Computed values

Task: estimate the r2SCAN+rVV10 result for iron-doped HfO$_2$ in the polar Pca2_1 phase, Fe on 18.8% of cation sites with compensating V_O on 4.69% of O sites (stress-free, one quasi-random Hf26Fe6O61 cell, uniform polarization reversal with the polar and spacer layers swapping roles) (remark: not checked against measurements; an electronic state is unsure).
Answer: polarisation switching barrier 27.3 meV per formula unit, ΔE between final and initial polarization states, E$_{final}$ − E$_{initial}$, with dopants kept on their original sites 12.8 meV per formula unit and switched charge density along c divided by two (P$_s$) 40.5 μC/cm2